Zn2SnO4 in Cmmm, (110) surface, 9.6 Å film; HSE06; electron affinity (EA) 4.19 eV [expt.: Zn2SnO4 (Fd-3m): electron affinity 4.1 eV]
tetragonal Y₂Be₂SiO₇ in P4̄2₁m, no. 113, (100) face, t_film = 7.3 Å; PBEsol; electron affinity (EA) 1.60 eV
orthorhombic Sn₂PbTe₃ in Immm, no. 71, (010) face, t_film = 6.3 Å; HSE06; electron affinity (EA) 3.18 eV
ZrPt4S5Se5 in Cm, sheet, 1 layer; PBEsol (remark: doubtful); electron affinity (EA) 4.81 eV
orthorhombic ordered HgSe₀.₅Te₀.₅ in Pmn2₁, no. 31, (100) face, t_film = 4.5 Å; HSE12; electron affinity (EA) 3.63 eV
tetragonal RbCl₂ in I4/mmm, no. 139, (100) face, t_film = 11.2 Å; PBEsol; electron affinity (EA) 3.80 eV
orthorhombic GeTe in P2₁2₁2₁, no. 19, two-dimensional structure, 1 monolayer; LDA; electron affinity (EA) 3.77 eV [expt.: GeTe (R3m): electron affinity 4.2 eV (2e+20 carriers per cm³, from Al-Al2O3-GeTe junction, tunnelling)]
delafossite AgScO₂, (112̄0) face, t_film = 9.6 Å; HSE06; electron affinity (EA) 2.06 eV